ωB97M-V/C-PCM//B3LYP-D4 gives the Si–C bond-breaking reaction between H2O and the organosilicate low-k model compound Si(CH3)(OH)2-CH3 in the aqueous phase (dissociative (D) path, 3 added explicit waters, pure H2O) (remark: this method missed its lab check) a Gibbs energy of the reactant complex relative to the separated reactants (25 °C) of 9.2 kJ/mol, a Gibbs energy of the first transition state relative to the separated reactants (Si-C breaks and 3 H transfers, 25 °C) of 208.7 kJ/mol, a Gibbs energy of the intermediate relative to the separated reactants (with the bond broken and nothing in its place, 25 °C) of 112.2 kJ/mol and a Gibbs energy of the product complex relative to the separated reactants (25 °C) of -82.5 kJ/mol.

r²SCAN+rVV10 gives the band of the skeletal bend at Al bonded to C and three O (the lower in wavenumber of 2 such; 2 modes per cell) at the reacting site before the step O-AlMe(OiPr)* + H2O → O-Al(OH)(OiPr)* + CH4 (earlier: AlMe2(OiPr) monomer binds at O-H and loses Me as CH4) on InGaZnO4 (amorphous, surface OH: 6.9 nm⁻²) (lateral cell size 1.2 nm²) (remark: not checked against measurements; one small patch, and a learned potential made the glass) an infrared intensity (per cell, field normal to the surface) of 11 km/mol.